Calculated properties

Task: estimate the DFT-PBEsol result for LuScSi in I4/mmm.
Answer: electronic density of states near the Fermi level (within about 0.2 eV) 1.210 states/eV per atom

Q: What does rSCAN give for hexagonal Hf4InC2As in P-6m2, no. 187?
A: The electronic density of states near the Fermi level (within about 0.2 eV) is 0.371 states/eV per atom.

Task: estimate the rev-vdW-DF2 result for orthorhombic Al2B3N4As in Imm2, no. 44.
Answer: electronic density of states near the Fermi level (within about 0.2 eV) 0.099 states/eV per atom

Q: What does DFT-r2SCAN give for tetragonal CuNi5Zn2 in I4/mmm, no. 139?
A: The electronic density of states near the Fermi level (within about 0.2 eV) is 0.770 states/eV per atom, the spin polarization ratio near the Fermi energy is -56.81 % and the maximum atom-resolved spin moment is 0.516 Bohr magnetons.

Q: What does SG4 give for tetragonal YPd5Al2 in I4/mmm, no. 139?
A: The electronic density of states near the Fermi level (within about 0.2 eV) is 0.264 states/eV per atom.

Task: estimate the DFT (LDA) result for cubic ZrPd3 in Pm-3m, no. 221 (cell parameters taken from YPd3).
Answer: electronic density of states near the Fermi level (within about 0.2 eV) 0.451 states/eV per atom and average electron speed at the Fermi level 2.398 10⁵ m/s

Q: What does optB88-vdW give for orthorhombic RuPdNi2B2 in Fmm2, no. 42 ((010)-plane biaxial strain: -2.4%) (remark: doubtful: the average over energy may be far from the value at the Fermi level itself, and can even change the other way)?
A: The electronic density of states near the Fermi level (within about 0.2 eV) is 0.440 states/eV per atom.

Q: What does MS-B86bl give for monoclinic ZrPd2NiSi4 in Pm, no. 6 ((100)-plane biaxial strain: +0.75%)?
A: The electronic density of states near the Fermi level (within about 0.2 eV) is 0.369 states/eV per atom.

Q: What does DFT-r2SCAN give for tetragonal Mn8Cr in I4/mmm, no. 139 (cell parameters taken from V8Cr) (remark: doubtful)?
A: The electronic density of states near the Fermi level (within about 0.2 eV) is 0.944 states/eV per atom, the spin polarization ratio near the Fermi energy is -36.39 % and the maximum atom-resolved spin moment is 3.359 Bohr magnetons.

Q: What does DFT-r2SCAN give for cubic YRu in Pm-3m, no. 221 ([111] axis strained uniaxially by -0.75%)?
A: The electronic density of states near the Fermi level (within about 0.2 eV) is 0.672 states/eV per atom, the average electron speed at the Fermi level is 6.908 10⁵ m/s, the elastic strain energy is 0.286 meV per atom and the uniaxial stress σ (positive in tension) is -0.695 GPa.

Q: What does WC give for tetragonal Ti2CuAl2 in I4mm, no. 107?
A: The electronic density of states near the Fermi level (within about 0.2 eV) is 0.678 states/eV per atom.

Q: What does HSEsol give for rhombohedral Y4Ag2ZnGa in R-3m, no. 166?
A: The electronic density of states near the Fermi level (within about 0.2 eV) is 0.511 states/eV per atom.

Task: estimate the WC result for tetragonal Co2TaSi2 in I4/mmm, no. 139 (remark: doubtful: the average over energy may be far from the value at the Fermi level itself, and can even change the other way).
Answer: electronic density of states near the Fermi level (within about 0.2 eV) 0.471 states/eV per atom

Task: estimate the revTPSS result for orthorhombic TiTa2Ge6 in C222, no. 21.
Answer: electronic density of states near the Fermi level (within about 0.2 eV) 0.277 states/eV per atom

Q: What does HSE03+SOC give for Au5Zn3 in P4/mmm (+0.5% biaxial strain in the (001) plane)?
A: The electronic density of states near the Fermi level (within about 0.2 eV) is 0.194 states/eV per atom.

Q: What does BEEF-vdW give for cubic CrRu3 in Pm-3m, no. 221?
A: The electronic density of states near the Fermi level (within about 0.2 eV) is 1.165 states/eV per atom, the average electron speed at the Fermi level is 4.111 10⁵ m/s, the G_VRH is 157.3 GPa, the VRH-averaged elastic modulus E is 397.7 GPa, the elastic tensor component C11 is 412.1 GPa and the elastic tensor component C12 is 215.3 GPa.